Calculated properties

compound  symmetry  functional  result
CsNdS2  R-3m  r²SCAN+rVV10  first moment of the normalized cesium partial phonon density of states 63 cm⁻¹; first moment of the normalized neodymium partial phonon density of states 110 cm⁻¹; first moment of the normalized sulfur partial phonon density of states 206 cm⁻¹
MnPdGe  P-62m  r²SCAN  first moment of the normalized manganese partial phonon density of states 143 cm⁻¹; first moment of the normalized palladium partial phonon density of states 121 cm⁻¹; first moment of the normalized germanium partial phonon density of states 173 cm⁻¹
LiAlAs2O7  C2  r²SCAN  first moment of the normalized lithium partial phonon density of states 327 cm⁻¹; first moment of the normalized aluminum partial phonon density of states 400 cm⁻¹; first moment of the normalized arsenic partial phonon density of states 337 cm⁻¹; first moment of the normalized oxygen partial phonon density of states 496 cm⁻¹
SrAg(SO4)2  P-1  r²SCAN  first moment of the normalized silver partial phonon density of states 130 cm⁻¹; first moment of the normalized strontium partial phonon density of states 99 cm⁻¹; first moment of the normalized sulfur partial phonon density of states 661 cm⁻¹; first moment of the normalized oxygen partial phonon density of states 494 cm⁻¹
α-NaFeO2-type SrHfN₂  R3̄m, rhombohedral  r²SCAN  first moment of the normalized strontium partial phonon density of states 158 cm⁻¹; first moment of the normalized hafnium partial phonon density of states 134 cm⁻¹; first moment of the normalized nitrogen partial phonon density of states 439 cm⁻¹
LaB2O4Cl  P-1  r²SCAN  first moment of the normalized lanthanum partial phonon density of states 124 cm⁻¹; first moment of the normalized boron partial phonon density of states 907 cm⁻¹; first moment of the normalized oxygen partial phonon density of states 531 cm⁻¹; first moment of the normalized chlorine partial phonon density of states 154 cm⁻¹
orthorhombic Sc₂InSe₄  Cmcm, orthorhombic  r²SCAN  first moment of the normalized scandium partial phonon density of states 188 cm⁻¹; first moment of the normalized indium partial phonon density of states 71 cm⁻¹; first moment of the normalized selenium partial phonon density of states 129 cm⁻¹
aurostibite (gold diantimonide)  -  r²SCAN  first moment of the normalized gold partial phonon density of states 89 cm⁻¹; first moment of the normalized antimony partial phonon density of states 115 cm⁻¹
CuNiV4O12  C2  r²SCAN+U  first moment of the normalized copper partial phonon density of states 179 cm⁻¹; first moment of the normalized nickel partial phonon density of states 205 cm⁻¹; first moment of the normalized vanadium partial phonon density of states 402 cm⁻¹; first moment of the normalized oxygen partial phonon density of states 431 cm⁻¹
ScRhSi  Pnma  r²SCAN  first moment of the normalized scandium partial phonon density of states 206 cm⁻¹; first moment of the normalized rhodium partial phonon density of states 159 cm⁻¹; first moment of the normalized silicon partial phonon density of states 314 cm⁻¹
Y3MnInS7  P63  r²SCAN  first moment of the normalized yttrium partial phonon density of states 129 cm⁻¹; first moment of the normalized manganese partial phonon density of states 143 cm⁻¹; first moment of the normalized indium partial phonon density of states 132 cm⁻¹; first moment of the normalized sulfur partial phonon density of states 233 cm⁻¹
Fe2TiSi  Fm-3m  r²SCAN  first moment of the normalized iron partial phonon density of states 273 cm⁻¹; first moment of the normalized titanium partial phonon density of states 301 cm⁻¹; first moment of the normalized silicon partial phonon density of states 344 cm⁻¹
trigonal SrMnSbO₆  P312, trigonal  r²SCAN+U  first moment of the normalized strontium partial phonon density of states 113 cm⁻¹; first moment of the normalized manganese partial phonon density of states 288 cm⁻¹; first moment of the normalized antimony partial phonon density of states 186 cm⁻¹; first moment of the normalized oxygen partial phonon density of states 421 cm⁻¹
monoclinic CaLaFeTiO₆  Pc, monoclinic  r²SCAN+U  first moment of the normalized calcium partial phonon density of states 195 cm⁻¹; first moment of the normalized lanthanum partial phonon density of states 128 cm⁻¹; first moment of the normalized iron partial phonon density of states 251 cm⁻¹; first moment of the normalized titanium partial phonon density of states 315 cm⁻¹; first moment of the normalized oxygen partial phonon density of states 396 cm⁻¹
trigonal SrCl₂·6H₂O  P321, trigonal  r²SCAN+rVV10  first moment of the normalized strontium partial phonon density of states 132 cm⁻¹; first moment of the normalized oxygen partial phonon density of states 370 cm⁻¹; first moment of the normalized hydrogen partial phonon density of states 1643 cm⁻¹; first moment of the normalized chlorine partial phonon density of states 128 cm⁻¹
orthorhombic Ba₅Ir₂O₁₀  C222₁, orthorhombic  r²SCAN  first moment of the normalized phonon density of states 261 cm⁻¹; Debye temperature from the mean phonon frequency 501 K; width of the widest forbidden frequency range between phonon bands 33 cm⁻¹; zero-point energy 48.6 meV atom⁻¹; specific heat at constant volume at 298 K 0.291 J/g·K
tetragonal Zn₃CoAl₈O₁₆  P4̄m2, tetragonal  r²SCAN+U  first moment of the normalized zinc partial phonon density of states 206 cm⁻¹; first moment of the normalized cobalt partial phonon density of states 232 cm⁻¹; first moment of the normalized aluminum partial phonon density of states 430 cm⁻¹; first moment of the normalized oxygen partial phonon density of states 523 cm⁻¹
Sc3As2S  Immm  r²SCAN  first moment of the normalized scandium partial phonon density of states 197 cm⁻¹; first moment of the normalized arsenic partial phonon density of states 180 cm⁻¹; first moment of the normalized sulfur partial phonon density of states 239 cm⁻¹
orthorhombic AgZnPS₄  Pna2₁, orthorhombic  r²SCAN  first moment of the normalized silver partial phonon density of states 70 cm⁻¹; first moment of the normalized zinc partial phonon density of states 140 cm⁻¹; first moment of the normalized phosphorus partial phonon density of states 398 cm⁻¹; first moment of the normalized sulfur partial phonon density of states 259 cm⁻¹
tetragonal Nd₂O₂Te (neodymium oxytelluride)  I4/mmm, tetragonal  r²SCAN  first moment of the normalized neodymium partial phonon density of states 136 cm⁻¹; first moment of the normalized oxygen partial phonon density of states 407 cm⁻¹; first moment of the normalized tellurium partial phonon density of states 83 cm⁻¹
tetragonal Nb₄CoP  P4/mcc, tetragonal  r²SCAN  first moment of the normalized niobium partial phonon density of states 168 cm⁻¹; first moment of the normalized cobalt partial phonon density of states 220 cm⁻¹; first moment of the normalized phosphorus partial phonon density of states 302 cm⁻¹
C15 CaNi2  Fd-3m  r²SCAN  first moment of the normalized calcium partial phonon density of states 191 cm⁻¹; first moment of the normalized nickel partial phonon density of states 161 cm⁻¹
SrS3  P-421m  r²SCAN  first moment of the normalized strontium partial phonon density of states 95 cm⁻¹; first moment of the normalized sulfur partial phonon density of states 230 cm⁻¹
Gd4Ga2O9  P21/c  r²SCAN  first moment of the normalized gadolinium partial phonon density of states 133 cm⁻¹; first moment of the normalized gallium partial phonon density of states 260 cm⁻¹; first moment of the normalized oxygen partial phonon density of states 412 cm⁻¹
Ti3Se  Cmcm  r²SCAN  first moment of the normalized titanium partial phonon density of states 218 cm⁻¹; first moment of the normalized selenium partial phonon density of states 195 cm⁻¹
orthorhombic SrCaMgSbAs  Cmc2₁, orthorhombic  r²SCAN+rVV10  first moment of the normalized strontium partial phonon density of states 98 cm⁻¹; first moment of the normalized calcium partial phonon density of states 172 cm⁻¹; first moment of the normalized magnesium partial phonon density of states 236 cm⁻¹; first moment of the normalized antimony partial phonon density of states 103 cm⁻¹; first moment of the normalized arsenic partial phonon density of states 135 cm⁻¹
triclinic YMnGeO₅  P1̄, triclinic  r²SCAN+U  first moment of the normalized yttrium partial phonon density of states 172 cm⁻¹; first moment of the normalized manganese partial phonon density of states 281 cm⁻¹; first moment of the normalized germanium partial phonon density of states 301 cm⁻¹; first moment of the normalized oxygen partial phonon density of states 453 cm⁻¹
orthorhombic Fe₃(BO₃)₂  Pnnm, orthorhombic  r²SCAN+U  first moment of the normalized iron partial phonon density of states 194 cm⁻¹; first moment of the normalized boron partial phonon density of states 882 cm⁻¹; first moment of the normalized oxygen partial phonon density of states 491 cm⁻¹
orthorhombic Ba₄AgAuO₆  Cmcm, orthorhombic  r²SCAN  first moment of the normalized silver partial phonon density of states 128 cm⁻¹; first moment of the normalized barium partial phonon density of states 103 cm⁻¹; first moment of the normalized gold partial phonon density of states 145 cm⁻¹; first moment of the normalized oxygen partial phonon density of states 331 cm⁻¹
trigonal Rb₂W₃O₉(TeO₃)  P31c, trigonal  r²SCAN  first moment of the normalized rubidium partial phonon density of states 59 cm⁻¹; first moment of the normalized tungsten partial phonon density of states 193 cm⁻¹; first moment of the normalized tellurium partial phonon density of states 194 cm⁻¹; first moment of the normalized oxygen partial phonon density of states 453 cm⁻¹
orthorhombic ZnGaCrO₄  Imma, orthorhombic  r²SCAN+U  first moment of the normalized zinc partial phonon density of states 191 cm⁻¹; first moment of the normalized gallium partial phonon density of states 239 cm⁻¹; first moment of the normalized chromium partial phonon density of states 329 cm⁻¹; first moment of the normalized oxygen partial phonon density of states 488 cm⁻¹
monoclinic SrSn₃S₄  Pm, monoclinic  r²SCAN+rVV10  first moment of the normalized strontium partial phonon density of states 112 cm⁻¹; first moment of the normalized tin partial phonon density of states 94 cm⁻¹; first moment of the normalized sulfur partial phonon density of states 202 cm⁻¹